First-principles data

Ba3Sr3Se2Te4 (No. 5) / r²SCAN+D3(BJ) / direction-averaged optical dielectric constant: 5.143 / zero-frequency electronic refractive index (directional average): 2.268
RbSrCaO6I (No. 146) / HLE16 / direction-averaged optical dielectric constant: 2.759 / zero-frequency electronic refractive index (directional average): 1.661 / refractive index difference ne − no: 0.043
Mg2Cd3S5 (No. 8) / GGA-PBEsol / direction-averaged optical dielectric constant: 5.286 / zero-frequency electronic refractive index (directional average): 2.299
KScTeSe (P1) / r²SCAN+D3(BJ)-ATM / direction-averaged optical dielectric constant: 6.414 / zero-frequency electronic refractive index (directional average): 2.533